[DFT-r2SCAN] Cu3AgAu4 (Pmma, orthorhombic): electric field gradient Vzz at Ag = -2.27 ×10²¹ V/m², quadrupole asymmetry parameter for silver = 0.34